| formula | symmetry | case | measured | method | result |
|---|---|---|---|---|---|
| magnesium indium oxide (Mg₃In₂O₆) | Pmc2₁ | - | - | HSE06 | computed energy band gap 3.6 eV |
| intermetallic Ti₃TcZn₂ | P4/mmm | - | - | r2SCAN | elastic shear modulus 72 GPa; elastic modulus (E) 185 GPa |
| ThC2 | I4/mmm | (310) surface | ThC2 (C2/c): work function = 3.5 eV (thermionic emission) | r²SCAN+rVV10 | WF 2.4 eV |
| CsCl-type ruthenium monosilicide | - | - | - | PBEsol | elastic shear modulus 122 GPa; elastic modulus (E) 320 GPa |